optB86b-vdW on r2SCAN geometries predicts that Ti substituting for W (Ti<sub>W</sub>) in tungsten mononitride (WN) [No. 221] (chemical-potential range limited by precipitation of the pure elements or by vacancies forming spontaneously, without other compounds as competing phases) (remark: not checked against measurements) has a dissolution energy of Ti from bulk Ti (W-rich) of -1.40 eV and a dissolution energy of Ti from bulk Ti (N-rich) of -2.49 eV.
r2SCAN + T-matrix and Boltzmann transport predicts that Zr substituting for C (Zr<sub>C</sub>) in 3C-silicon carbide (neutral, off-site Zr, vacancy–interstitial-like, defect concentration 1×10²⁰ cm⁻³) (remark: this method missed its lab check; may not be converged in the phonon mesh) has a loss of lattice thermal conductivity (LTC) at 300 K of 72 % and an increase in inverse thermal conductivity at 300 K of 5.0 m K/kW.
HISS predicts that the •Si≡Si3 defect near the SiO<sub>2</sub>/Si(001) interface in model 3 (0.8 Å into the Si from interface 2, total charge 0, reaction: Si• + H2 → Si-H + H) (remark: one path at one site in one model; the same calculation in HSE06 missed its lab check) has an energy of the initial state with respect to the neutral dangling bond plus free H<sub>2</sub> of 0.26 eV, a relative energy of the transition state (zero: separated neutral dangling bond and H<sub>2</sub> gas molecule) of 1.30 eV and a reaction energy for infinitely separated reactants and products of 1.09 eV.
HSE06 on r2SCAN geometries predicts that an In atom (neighbours O at 2.08, 2.18, 2.22, 2.26 and 2.28 Å; nearest metal In at 3.01 Å; 1.88 Å from the defect) at an O vacancy (charge +1; the missing O was bonded to 3 In; nearest metals In at 1.5 Å, In at 1.9 Å, In at 3.4 Å, Zn at 3.5 Å and In at 3.5 Å) in a-InZnO (In:Zn = 2:1) (remark: not checked against measurements; a learned potential made the glass; it may ionize in a larger cell; this method's Ga and In couplings were 30 to 70% too small in two measured radicals; the isotropic part lacks core polarization; this form is never the stable one in HSE06) has an isotropic hyperfine constant A<sub>iso</sub> of ¹¹⁵In of 941 MHz, a ¹¹⁵In hyperfine coupling tensor principal component (smallest in magnitude) of 893 MHz, a ¹¹⁵In A-tensor principal value (middle by absolute value) of 896 MHz and a ¹¹⁵In hyperfine coupling tensor principal component (largest in magnitude) of 1035 MHz.
B2GP-PLYP-D3(BJ)//ωB97X-D3(BJ) predicts that the gas-phase dissociative electron attachment e⁻ + InH(NMe2)2 → InH(NMe2) + NMe2⁻ (remark: not checked against measurements) has a thermochemical threshold at 0 K of 2.05 eV.
PBE0-D3(BJ)//ωB97X-D3(BJ) predicts that the gas-phase dissociative ionization e⁻ + GaMe2(SiMe3) → GaMe2⁺ + SiMe3 + 2 e⁻ (remark: not checked against measurements) has a thermochemical threshold at 0 K of 8.75 eV.
transition-state theory on optB88-vdW//r2SCAN+rVV10 gives bis(ethylcyclopentadienyl)ruthenium adsorbed on a full inhibitor layer of butylphosphonic acid (bound by BuPO3H2 → PC4H10O3* + ½ H2; 5.9 per nm²), less one molecule per cell, on clean Mo(110) (supercell area 1.54 nm², p<sub>gas</sub> = 10 Pa) (remark: not checked against measurements; the reference layer relaxed to a lower form; with estimated vibrations) a log10 θ<sub>eq</sub> of the intact molecule at 250 °C, neglecting reactions of -6.9.
rev-vdW-DF2 gives the reaction Al(dmap)I* → AlI* + dmap* on Al-terminated θ-CuAl2(001) (dmap: 1-dimethylamino-2-propoxide) (remark: this method puts whole depositions too far uphill) a reaction energy with each species adsorbed separately of 0.30 eV.
ωB97X-D3(BJ) gives gaseous triplet CuH(NH2)I (remark: a species has a lower, rearranged form; a species is a high-lying triplet, not what would really form) a dipole moment μ of 3.34 D.
harmonic transition-state theory on r2SCAN+rVV10//rev-vdW-DF2 gives dissociation of adsorbed CH<sub>2</sub>CHCH<sub>2</sub> into adsorbed CH<sub>2</sub>CHCH and an adsorbed H atom on Si-terminated PtSi(011) (axes b < a < c) (remark: the same calculation in rev-vdW-DF2 missed its lab check on barriers) a log10 k<sub>f</sub>(200 °C) in s⁻¹ of 2.3, a log10 k<sub>f</sub>(300 °C) in s⁻¹ of 4.2, a log10 k<sub>f</sub>(400 °C) in s⁻¹ of 5.6 and a log10 of the reverse rate constant in s⁻¹ at 300 °C, per site at unit coverages of -1.3.
DFT-r2SCAN gives the V_Hf–F complex in hafnium nitride (HfN) [No. 225] (F with 3 Hf and 4 N neighbors) a Bader charge on F of -0.75 e and a fluorine atomic volume V from Bader partitioning of 9.2 Å3.
ωB97M-V/SMD//B3LYP-D4 predicts that the first transition state of Si-N bond breaking in the aqueous etching of SiBN by HF (modeled with the Si(OH)<sub>3</sub>-NHBH<sub>2</sub> cluster) (3 further explicit waters, etchant at 1 mol/L, associative path; at this point: Si-F forms and H transfer) has a Si–N(leaving group) Wiberg bond index of 0.67, an IAO partial charge of the central Si of 1.89 e, an IAO charge on the leaving N of -0.95 e and a Si-F Wiberg bond order (forming bond) of 0.21.
r2SCAN-D4/SMD//B3LYP-D4 predicts that the aqueous cleavage of the Ge-Ge bond of Ge(OGeH3)3-GeH3 (a cluster model of germanium under its native oxide) by water (associative mechanism, in pure water, 3 extra water molecules treated explicitly) (remark: this method missed its lab check) has a relative Gibbs energy of the pre-reactive complex (25 °C, separated reactants as zero) of 7.4 kJ/mol, a ΔG of the first intermediate (adduct) vs. separated reactants at 25 °C of 74.3 kJ/mol, a ΔG(separated reactants → TS2) for Ge–Ge bond cleavage at 25 °C of 142.5 kJ/mol, a second-intermediate free energy referenced to the free reactants (bond broken, entering group bonded to the centre, 25 °C) of 125.8 kJ/mol, a ΔG(separated reactants → TS3) at 25 °C with 2 H transfers in TS3 of 120.4 kJ/mol and a Gibbs free energy of the product complex relative to the separated reactants at 25 °C of 9.3 kJ/mol.
PBE0-D3(BJ) predicts that gaseous MoHI2 has a d(Mo-H), centre to ligand of 1.684 angstrom, a d(Mo-I), centre to ligand of 2.584 angstrom, an IAO charge on the central Mo of 0.71 e and a q(Mo) of the central atom from Bader analysis of 1.13 e.
ωB97X-D3(BJ) predicts that gaseous Ir(C2H4)2⁻ (singlet, anion of: bis(ethylene)iridium) has a zero-point energy correction of 2.850 eV.
PBE0-D3(BJ)//ωB97X-D3(BJ) gives the gas-phase dissociation PHEt → PH + C2H5 (remark: not checked against measurements) a bond cleavage energy at 0 K of 2.73 eV.
ωB97X-D3(BJ) predicts that gaseous CrO2(OH)⁺ (singlet, cation of: hydroxodioxochromium) has a zero-point energy correction of 0.570 eV, a lowest normal-mode frequency (harmonic) of 230 cm-1 and a highest harmonic frequency ω<sub>max</sub> of 3723 cm-1.
r2SCAN-D4//ωB97X-D3(BJ) gives the gas-phase ion-pair formation e⁻ + SbCl2(SMe) → SbCl(SMe)⁺ + Cl⁻ + e⁻ (remark: not checked against measurements) a thermochemical threshold at 0 K of 7.25 eV.
r2SCAN+rVV10 predicts that a Cl atom (in Cl2HHfO; bonded to Hf) of the adsorbed product of the step O-HfCl3* + H2O → O-HfCl2(OH)* + HCl (earlier: HfCl4 binds at O-H and loses Cl as HCl) on hydroxylated monoclinic HfO2(-111), with 2.3 terminal OH and 2.3 bridging OH per nm² (coverage 0.76 per nm²) (remark: the product may have lower forms) has a d(Cl–Hf) of 2.35 angstrom and a height h above the top non-H atom of the adsorbate-free slab of 2.7 angstrom.
harmonic free energies on rev-vdW-DF2 predicts that an adlayer of NH3 on Si-terminated hexagonal MoSi2(10-11) (1.07 nm² cell) (remark: not checked against measurements; rough, and ignores reactions) has an equilibrium adlayer density at 200 °C in 10 Pa NH<sub>3</sub> of 0.0 per nm², an equilibrium adlayer density at 300 °C in 10 Pa NH<sub>3</sub> of 0.0 per nm² and an equilibrium adlayer density at 400 °C in 10 Pa NH<sub>3</sub> of 0.0 per nm².
PBE0-D3(BJ) gives gaseous PH2(iPr) an electric dipole moment of 1.33 D, a HOMO energy level of -7.08 eV, a calculated ε<sub>LUMO</sub> − ε<sub>HOMO</sub> of 6.82 eV, a zero-point vibrational energy of 292.7 kJ/mol, a standard molar entropy at 298 K of 323 J/(mol K) and a harmonic vibrational frequency of the most intense IR band of 2390 cm-1.
HSE06-D3(BJ)//r2SCAN+rVV10 gives the reaction La* + 3 F* + Sn(acac)2(g) → La vacancy + LaF2(acac)(g) + SnF(acac)(g) at a top La atom (originally bonded to 9 F) on LaF3(0001) (1.33 nm² cell) (remark: r2SCAN+rVV10 missed its lab check on which materials etch) an overall reaction energy per atom removed of 5.15 eV.
r2SCAN+rVV10//rev-vdW-DF2 gives Al(CH<sub>3</sub>)Cl<sub>2</sub> on Al/Co-terminated CoAl(110) (remark: the same calculation in rev-vdW-DF2 missed its lab check; some starts fell apart, so it may be short-lived; the slab's lower magnetic state isn't used) an E<sub>ads</sub> (negative if bound) of -1.90 eV and a formation energy referenced to solid Al and gas-phase CH<sub>4</sub>, HCl and H<sub>2</sub> of -3.44 eV.
rev-vdW-DF2 gives an AbA-BcB-stacked parallel H-MoTe<sub>2</sub> bilayer (at 0.5 GPa vertical pressure, sites listed from the bottom up, capitals for anions) (remark: not checked against measurements; sensitive to the choice of valence shells) a spacing of the atomic planes bounding the van der Waals gap of 3.361 angstrom.